Calculated properties

compound  symmetry  system  method  result
Li2BrI  Cm  (010) surface, 8.6 Å film  DFT-HSE06  ionization potential 7.3 eV
monoclinic CrSc$_{2}$C$_{2}$  C2/m, No. 12  chromium-site vanadium, substitution level 1/6  DFT-HSE06  electronic density of states near the Fermi level (within about 0.4 eV) 0.399 states/eV per atom